Calculated properties

tetragonal Sc2NiGa (space group P4/mmm), (1 1 0) surface, 9.1 Å film / HISS / calculated band gap 0.0 eV
tetragonal WPtAu (space group P4/nmm), (1 0 0) surface, 6.9 Å film / BLYP / E_vac − EF 4.6 eV
monoclinic SnGe2SeTe2 (space group Cm), (0 1 0) surface, 6.3 Å film / hybrid DFT (HSE06) / calculated band gap 0.6 eV
MgPtIn (space group F-43m), (110) surface, 11.1 Å film / PET-OMat-S (machine-learned potential) / surface energy per unit area 0.8 J/m2
tetragonal MnFe4Ni5 (space group P4/m), (1 1 0) surface, 11.7 Å film / DFT (PBEsol) / E_vac − EF 4.3 eV
rhombohedral CrSiTe3 (space group R-3), nanosheet, 2 layers / r2SCAN+D3(BJ) / electron affinity χ 4.5 eV
La4InGa2 (space group R-3m), (10-11) surface, 4.5 Å film / DFT (r2SCAN) / E_vac − EF 2.4 eV
TaFePt2 (space group I4/mmm), (100) surface, 3.8 Å film / DFT (PBEsol) / magnetic moment per atom 0.6 μB per atom
Pt7Cu5 (space group Pmm2) / optB88-vdW / average DOS within approximately ±0.4 eV of the Fermi level 0.761 states/eV per atom
orthorhombic HfNb2TiO8 (space group Imm2), (1 0 0) surface, 10.1 Å film / r2SCAN+rVV10 (remark: doubtful: a label or description may not fit the structure that was computed) / E_vac − EF 3.9 eV
FrLi2As, (010) film, about 14 Å thick (on the ordered crystal's own axes), with In for the outermost Li / DFT (PBEsol) / electron affinity χ 3.3 eV
rhombohedral Ge6SiC (space group R3m), (11-20) surface, 9.5 Å film / rev-vdW-DF2 (remark: doubtful: it includes the strain energy of another functional's geometry) / surface energy per unit area 0.8 J/m2